formula, system, method, remark, result
SiMe3(NMe2) adsorbed on bare amorphous HfO2, "coverage 0.84 × 10¹⁴ cm⁻², molecular state", r²SCAN+rVV10, "one small patch, and a learned potential made the glass", "Q_Bader(adsorbate), net 0.08 e; E_vac(after adsorption) − E_vac(before adsorption) -0.83 eV"
"H₂_ads → 2 H_ads on Ir(111) (preadsorbed Cp, 1.2 nm⁻²)", slab area 1.61 × 10⁻¹⁴ cm² per cell, RPBE//rev-vdW-DF2, not checked against measurements, ΔE of reaction with adsorbates at infinite separation -0.71 eV
amorphous In-Zn oxide (In:Zn = 1:5), "Zn atom (bonded to 4 O; to 3 O without the defect; 3.12 Å from the defect) at an O vacancy (charge +2; the missing O was bonded to 1 In and 2 Zn; nearest metals In at 2.1 Å, Zn at 2.3 Å, Zn at 2.4 Å, Zn at 3.1 Å and Zn at 3.1 Å)", r²SCAN, "not checked against measurements; a learned potential made the glass; without the cell's charged background, about 0.2 eV higher per unit of positive charge; with the core hole its sign may differ", initial-state Zn 1s core-level binding energy shift relative to the Zn average in the defect-free film 0.46 eV; initial-state Zn 1s core-level binding energy shift relative to the same atom in the defect-free structure 0.01 eV
gas-phase formation of GeH₃PH₂ and H₂ from GeH₄ and PH₃ by protonolysis, -, transition-state theory with Eckart tunneling on PW6B95-D3(BJ)//ωB97X-D3(BJ), the same calculation in ωB97M-V missed its lab check on rates, log₁₀ of the rate coefficient in cm³ molecule⁻¹ s⁻¹ at 100 °C in the high-pressure limit -45.3; log₁₀ of the rate coefficient in cm³ molecule⁻¹ s⁻¹ at 200 °C in the high-pressure limit -38.6; log₁₀ of the rate coefficient in cm³ molecule⁻¹ s⁻¹ at 300 °C in the high-pressure limit -34.0; log₁₀ of the rate coefficient in cm³ molecule⁻¹ s⁻¹ at 400 °C in the high-pressure limit -30.7